Simulation summary

Crystal & Symmetry & System & Method & Remark & Result \\
\hline
YGa$_3$Sc$_6$N$_{10}$ & Pm & - & PET-MAD-S 1.6 (machine-learned potential) & - & highest Γ-point phonon frequency of the simulation cell 653.5 cm^-1; excess enthalpy over a mechanical mixture of C2/m Y$_2$Sc$_3$N$_5$ and C2/m Ga$_2$Sc$_3$N$_5$ 28.43 meV per atom \\
Nb3WS4Te4 & R3m & - & PBE+D3(BJ) & - & highest Γ-point phonon frequency of the simulation cell 358.2 cm^-1 \\
SnSiGe$_2$ & Cm & - & DFT (LDA) & - & highest Γ-point phonon frequency of the simulation cell 399.4 cm^-1 \\
zincblende zinc selenide & F$\bar{4}$3m & - & PET-MAD-S 1.6 (machine-learned potential) & - & highest Γ-point phonon frequency of the simulation cell 210.9 cm^-1 \\
Sn$_2$SiGeO$_8$ & Pm & - & rigid-ion Morse (force field) & - & highest Γ-point phonon frequency of the simulation cell 928.3 cm^-1; excess enthalpy over a mechanical mixture of Pmn21 SnSiO$_4$ and Pmn21 SnGeO$_4$ 3.174 meV per atom \\
AlN (aluminum nitride) & - & 2D sheet & PET-OMat-S (machine-learned potential) & - & highest Γ-point phonon frequency of the simulation cell 863.5 cm^-1 \\
antiperovskite Ca$_3$NBi & - & - & PBE+D4 & - & highest Γ-point phonon frequency of the simulation cell 298.2 cm^-1 \\
PbMg5TeSSe4 & Cm & - & PET-OMat-S+D3(BJ) (machine-learned potential) & - & highest Γ-point phonon frequency of the simulation cell 349.5 cm^-1 \\
Ge4InBiSb2Te10 & Pm & - & MACE-MPA-0 (machine-learned potential) & - & highest Γ-point phonon frequency of the simulation cell 154.1 cm^-1 \\
Ca$_4$TeSe$_3$ & Pm$\bar{3}$m & - & DFT-PBEsol & - & highest Γ-point phonon frequency of the simulation cell 235.3 cm^-1; excess enthalpy over a mechanical mixture of Fm$\bar{3}$m CaSe and Fm$\bar{3}$m CaTe 36.40 meV per atom \\
ZnCd$_3$Te$_4$ & P$\bar{4}$3m & - & PET-MAD-S 1.6 (machine-learned potential) & - & highest Γ-point phonon frequency of the simulation cell 164.5 cm^-1; excess enthalpy over a mechanical mixture of F$\bar{4}$3m CdTe and F$\bar{4}$3m ZnTe 5.321 meV per atom \\
indium antimonide-I & - & - & DFT (LDA) & doubtful & highest Γ-point phonon frequency of the simulation cell 178.2 cm^-1 \\
Mg2CdZnTeSO2 & Pm & - & SevenNet-0 (machine-learned potential) & - & highest Γ-point phonon frequency of the simulation cell 540.1 cm^-1 \\
AlB$_3$N$_4$ & P$\bar{4}$3m & - & MACE-MPA-0 (machine-learned potential) & - & highest Γ-point phonon frequency of the simulation cell 977.3 cm^-1; excess enthalpy over a mechanical mixture of F$\bar{4}$3m BN and F$\bar{4}$3m AlN 297.0 meV per atom \\
Ag$_4$GeCS$_6$ & Cm & - & DFT (r2SCAN) & - & highest Γ-point phonon frequency of the simulation cell 936.3 cm^-1 \\
Si$_5$C$_3$ & P$\bar{4}$3m & - & PET-OMat-S (machine-learned potential) & - & highest Γ-point phonon frequency of the simulation cell 682.6 cm^-1; ΔH$_{mix}$ from the Fd$\bar{3}$m end members Si and C 136.0 meV per atom \\